Calculated properties

Task: estimate the rSCAN result for w-BN (P6₃mc, hexagonal).
Answer: calculated electronic band gap 5.74 eV
As measured, BN (phase not stated) has a band gap of 6.4 eV (300 K, indirect).

Q: What does MGGAC give for alpha-B (R-3m, rhombohedral) (+2.25% uniaxial strain along [11-20], other dimensions held)?
A: The calculated minimum vertical band gap is 2.632 eV.
When B (amorphous) is measured, the smallest direct gap is 2.08 eV (298 K, onset of direct absorption, tentative assignment, 0.37 um film, optical absorption).

Q: What does OFR2 give for hexagonal intermetallic ScTiRh (P-62m, hexagonal)?
A: The cell volume per atom is 17.7 Å³ per atom.

Task: estimate the HISS result for hexagonal LiNbO₂ (lithium niobium oxide) (P6₃/mmc, hexagonal) (+2% biaxial strain in the (10-10) plane, other dimensions held).
Answer: calculated electronic band gap 2.55 eV

Q: What does HSE06 give for tetragonal intermetallic Co₂AgAl₃ (P4/mmm, tetragonal) (remark: doubtful: it includes the strain energy of another functional's geometry)?
A: The E_form is -0.30 eV/atom.

Task: estimate the r2SCAN+D3(BJ) result for trigonal PtZr₃SSe₇ (P3m1, trigonal).
Answer: cell volume per atom 24.1 Å³ per atom

Task: estimate the v2-sregTM result for orthorhombic Si₄C₃Ge (Pmm2, orthorhombic).
Answer: density of states within about 0.2 eV of the Fermi energy 0.102 states/eV per atom

Q: What does PBEsol give for trigonal CaPbSO₆ (P312, trigonal)?
A: The E_form is -1.44 eV/atom.